[RPBE on rescaled r2SCAN geometries] orthorhombic TiSi2 (Fddd), freestanding 0.87-nm-thick (111)-oriented thin film, cell setting a shortest and c longest, 14 layers thick, Si termination top and bottom with the cut 0.28 Å above the next Si layer, ordered adsorbed N at 4.4 nm⁻² on the top side only (remark: not checked against measurements; for the clean film: partly reconstructed from the ideal cut): E_ads per N atom (vs. ½ N2, negative = exothermic, ZPE excluded) = -0.85 eV
[RPBE-D3//r2SCAN+rVV10] MoCl5 adsorbed on the clean β-Ga2O3(010) surface, molecular adsorption, coverage 0.73 nm⁻² (remark: not checked against measurements; partly dissociated, with a bond stretched by over 18%; the gap nearly closes, so it's sensitive to the cell and method; the surface is metastable, as it has a lower form; at best metastable, as a reacted form is lower in r2SCAN+rVV10; a bond of the surface opens): adsorption energy (negative if bound) = -3.29 eV
[HSE06-D3(BJ)//r2SCAN+rVV10] clean (1-102) face of α-phase Al2O3, etch step *Al + *OH + HCl(g) → *Al-Cl + H2O(g) (HCl turning OH into H2O; once the site has reacted with 1 HCl), computational cell spanning 1.22 nm² in the surface plane (remark: not checked against measurements): adsorption energy E_ads before reaction (negative = exothermic) = -0.61 eV, reaction energy from separated reactants to separated products = 0.81 eV, adsorbed product complex energy with respect to the isolated reactants = -0.45 eV
[TASK on r2SCAN geometries] bulk CdTe (F-43m) in which 3.12% of the tellurium sites are occupied by phosphorus (impurity density 4.5×10²⁰ cm⁻³), ordered neutral dopants, r2SCAN+rVV10 lattice parameters of the pristine host, spin-orbit coupling neglected (remark: not checked against measurements): depth of the Fermi level below the VBM = 0.120 eV, depth of the Fermi level below the CBM = 2.070 eV